DFT results

amorphous 1:4:1 indium-gallium-zinc oxide, O atom (bonded to 1 In, 1 Ga and 1 Zn; 2.77 Å from the defect) at interstitial H (charge +1; as a hydroxyl; nearest metals Ga at 2.3 Å, Zn at 2.3 Å, Ga at 2.4 Å, Ga at 2.5 Å and In at 2.8 Å)
functional: r²SCAN
remark: such values missed their lab check; a learned potential made the glass
quadrupole coupling C_Q of ¹⁷O: 5.48 MHz
field-gradient asymmetry η: 0.31

amorphous 2:1:3 indium-gallium-zinc oxide, O atom (bonded to 2 In and 2 Ga; 3.65 Å from the defect) at interstitial H (charge -1; as a hydroxyl; nearest metals Zn at 2.3 Å, In at 2.5 Å, Zn at 2.6 Å, In at 2.8 Å and In at 2.8 Å)
functional: HSE06 on r²SCAN geometries
remark: such values missed their lab check; a learned potential made the glass; it may ionize in a larger cell; metals trap two of the electrons, and in HSE06 such forms are almost never as stable as charge +1
quadrupole coupling C_Q of ¹⁷O: 2.65 MHz